First-principles data

crystal & symmetry & functional & result \\
\hline
Mn2AsTe2 & R-3m & r2SCAN+rVV10 & unscreened plasma energy of free electrons 4.16 eV; least unscreened plasma energy over polarisations 3.33 eV; lowest plasmon 6.34 eV; plasmonic quality −ε1/ε2 at 633 nm 0.39; sunlight absorbed by an opaque piece 42 %; daylight through a 10 nm film 36 % \\
Sc$_5$Rh$_4$Ir & P4/mmm, tetragonal & r²SCAN & unscreened plasma energy of free electrons 3.98 eV; least unscreened plasma energy over polarisations 3.88 eV; lowest plasmon 11.17 eV; plasmonic quality −ε1/ε2 at 633 nm 0.69; sunlight absorbed by an opaque piece 40 %; daylight through a 10 nm film 45 % \\
Ca$_2$CuGa$_3$Ge$_4$ & P$\bar{4}$m2, tetragonal & r²SCAN & unscreened plasma energy of free electrons 5.53 eV; least unscreened plasma energy over polarisations 1.77 eV; lowest plasmon 14.19 eV; sunlight absorbed by an opaque piece 38 %; daylight through a 10 nm film 17 %; width of hyperbolic range 0.62 eV \\
MnNi$_4$Pt$_4$ & I4/mmm, tetragonal & r²SCAN & unscreened plasma energy of free electrons 5.49 eV; least unscreened plasma energy over polarisations 5.43 eV; plasmonic quality −ε1/ε2 at 633 nm 0.44; sunlight absorbed by an opaque piece 32 %; daylight through a 10 nm film 20 %; width of hyperbolic range 0.00 eV \\
Sc$_2$Mg$_3$Ag$_2$ & C2/m, monoclinic & r²SCAN & unscreened plasma energy of free electrons 4.33 eV; least unscreened plasma energy over polarisations 4.01 eV; lowest plasmon 10.90 eV; plasmonic quality −ε1/ε2 at 633 nm 0.54; sunlight absorbed by an opaque piece 36 %; daylight through a 10 nm film 36 % \\
Sr$_2$NiPdAl$_4$ & Amm2, orthorhombic & r²SCAN & unscreened plasma energy of free electrons 3.96 eV; least unscreened plasma energy over polarisations 3.31 eV; lowest plasmon 12.56 eV; plasmonic quality −ε1/ε2 at 633 nm 0.38; sunlight absorbed by an opaque piece 42 %; daylight through a 10 nm film 43 % \\
NiPd$_3$Cu$_{12}$ & P4/mmm, tetragonal & r²SCAN & unscreened plasma energy of free electrons 6.63 eV; least unscreened plasma energy over polarisations 6.54 eV; plasmonic quality −ε1/ε2 at 633 nm 0.63; sunlight absorbed by an opaque piece 32 %; daylight through a 10 nm film 28 %; width of hyperbolic range 0.00 eV \\
Bi2IrZr3Hf3 & P-62m & r²SCAN & unscreened plasma energy of free electrons 3.32 eV; least unscreened plasma energy over polarisations 1.77 eV; lowest plasmon 16.66 eV; sunlight absorbed by an opaque piece 45 %; daylight through a 10 nm film 22 %; width of hyperbolic range 0.00 eV \\
Ca$_2$Cu$_4$SnSb$_3$ & P$\bar{4}$m2, tetragonal & r²SCAN & unscreened plasma energy of free electrons 4.02 eV; least unscreened plasma energy over polarisations 1.86 eV; lowest plasmon 13.81 eV; sunlight absorbed by an opaque piece 48 %; daylight through a 10 nm film 29 %; width of hyperbolic range 0.30 eV \\
Ca$_5$Ni$_4$ & C2/m, monoclinic & r²SCAN & unscreened plasma energy of free electrons 2.82 eV; least unscreened plasma energy over polarisations 2.48 eV; lowest plasmon 7.46 eV; plasmonic quality −ε1/ε2 at 633 nm 0.12; sunlight absorbed by an opaque piece 44 %; daylight through a 10 nm film 31 % \\
MgCu$_5$Al$_7$ & Imm2, orthorhombic & r²SCAN & unscreened plasma energy of free electrons 5.28 eV; least unscreened plasma energy over polarisations 4.96 eV; lowest plasmon 15.76 eV; plasmonic quality −ε1/ε2 at 633 nm 0.18; sunlight absorbed by an opaque piece 28 %; daylight through a 10 nm film 10 % \\
TiMoGe$_4$ & Cmmm, orthorhombic & r²SCAN & unscreened plasma energy of free electrons 4.72 eV; least unscreened plasma energy over polarisations 4.20 eV; lowest plasmon 19.17 eV; sunlight absorbed by an opaque piece 43 %; daylight through a 10 nm film 18 %; width of hyperbolic range 0.00 eV \\